According to HSE06, Zr4V8W4C7N (Fmm2, No. 42) has a N(E) within ~0.4 eV of E_F of 0.334 states/eV per atom.
At the HISS level, neutral Rh_Hf in intermetallic HfTiMnRh (P4mm, No. 99) (32-atom simulation cell) shows a N(E) within ~0.4 eV of E_F of 0.315 states/eV per atom.
According to r²SCAN, Hf_Y in yttrium gold aluminum germanide (Y3AuAl3Ge2) (P31m, No. 157) (on 1 of 9 sublattice sites) has a N(E) within ~0.4 eV of E_F of 0.425 states/eV per atom.
According to TM, neutral Hf_i in intermetallic Mg3Hf3Zr (P63/m, No. 176) (28-atom simulation cell) has a N(E) within ~0.4 eV of E_F of 0.776 states/eV per atom.
At the r²SCAN level, a neutral C interstitial in Pd3AgZn (C2/m) (30-atom cell) shows a N(E) within ~0.4 eV of E_F of 0.356 states/eV per atom.
At the PBEsol level, Al_Zn in scandium titanium zinc nitride (Sc2TiZnN) (P2/m, No. 10) (on 1 of 6 sublattice sites) shows a N(E) within ~0.4 eV of E_F of 0.575 states/eV per atom.
At the OFR2 level, hafnium tin platinum selenide (HfSnPt2Se8) (C2/m, No. 12) shows a N(E) within ~0.4 eV of E_F of 0.214 states/eV per atom.
At the vdW-DF2 level, Mo_Rh (12-fold site) in intermetallic Rh2Al5 (P63/mmc, No. 194) (on 1 of 8 sublattice sites) shows a N(E) within ~0.4 eV of E_F of 0.323 states/eV per atom.
At the BEEF-vdW level, neutral Ar_i in intermetallic Sr2MgIn7 (P-4m2, No. 115) (30-atom simulation cell) shows a N(E) within ~0.4 eV of E_F of 0.309 states/eV per atom.
According to SG4, titanium platinum phosphide (TiPt5P) (P4/mmm, No. 123) has a N(E) within ~0.4 eV of E_F of 0.616 states/eV per atom.
According to r²SCAN, Hf_Ta in intermetallic Mg3TaPd4 (P4/mmm, No. 123) (on 1 of 4 sublattice sites) has a N(E) within ~0.4 eV of E_F of 0.418 states/eV per atom.
According to PBEsol, neutral V_Zr (17-fold site) in Zr5CSb3 (P63/mcm, No. 193) (36-atom simulation cell) has a N(E) within ~0.4 eV of E_F of 0.476 states/eV per atom.
At the r²SCAN level, Ag2Cu4BiAsSe8 (Amm2) shows a N(E) within ~0.4 eV of E_F of 0.433 states/eV per atom and an energy relative to the composition-weighted average of AgCu2AsSe4 and AgCu2BiSe4 in their I-42m forms of 11.66 meV atom⁻¹.
According to HSE06, lanthanum zinc germanide (LaZnGe) (I-4m2, No. 119) has a N(E) within ~0.4 eV of E_F of 0.453 states/eV per atom.
According to r²SCAN, intermetallic Zr2V3Ir (P63/mmc, No. 194) has a N(E) within ~0.4 eV of E_F of 0.946 states/eV per atom.
At the r²SCAN level, Nb_Zr (next to 6 Hf and 6 Zr) in intermetallic HfZr2 (P-62m, No. 189) (on 1 of 24 sublattice sites) shows a N(E) within ~0.4 eV of E_F of 1.015 states/eV per atom.